Calculations on the As-N pair (As_Si–N_i) in diamond cubic silicon (Fd-3m) (charge 0, atom: N with 3 Si at 1.71 to 1.80 Å, part of the defect) with r²SCAN ΔSCF (remark: such values missed their lab check; one k-point can split like atoms by about 0.3 eV) yield a ΔEB(N 1s) relative to N_Si (q = -1) of -0.60 eV, a N 1s initial-state CLS vs. N_Si (q = -1) of -0.82 eV and a N 1s XPS shift due to final-state effects (referenced to nitrogen substituting for silicon in the -1 charge state) of 0.22 eV.
With DFT-r2SCAN, we obtain for an O atom (neighbours Zn at 1.88 Å (which has 4 O), Zn at 1.97 Å (5 O), Zn at 2.01 Å (4 O), Ga at 2.15 Å (5 O); 3.74 Å from the defect) at interstitial H (charge -1; as H on metal; nearest metals Zn at 1.6 Å, Zn at 1.7 Å, Zn at 2.7 Å, Zn at 3.0 Å and Zn at 3.0 Å) in amorphous In-Ga-Zn oxide (In:Ga:Zn = 1:3:6) (remark: not checked against measurements; a learned potential made the glass; usually not the lowest form at this charge; without the cell's charged background, about 0.2 eV higher per unit of positive charge; with the core hole its sign may differ) an initial-state O 1s core-level shift (CLS) from the mean O binding energy in the defect-free film of -0.46 eV and an initial-state contribution to the O 1s binding energy shift, referenced to the same atom with no defect present of -0.52 eV.
Calculations on an overlayer of CN on Si-terminated NbSi2(10-12) (slab cell with a surface area of 1.53 nm²) with r²SCAN+rVV10//rev-vdW-DF2 (remark: not checked against measurements; the surface itself rearranges) yield a coverage-dependent average formation energy per adsorbate, θ = 10.4 nm⁻², relative to CH4, NH3 and H2 in the gas phase of 2.71 eV.
Calculations on Al0.67Sc0.33N (wurtzite), Ge content 18.8% of cation sites, compensating cation vacancies 6.25% of cation sites (cell relaxed to zero stress, single Al20Sc16Ge9N48 SQS, all units switched together via the layered hexagonal phase) with DFT-r2SCAN (remark: the same calculation in r2SCAN+rVV10 missed its lab check; real films switch at far lower fields) yield an intrinsic coercive field from max. dE/dP along the path, forward switching of 16.6 MV/cm and a backward-switching intrinsic Ec, from the steepest gradient of the energy–polarization path of 19.0 MV/cm.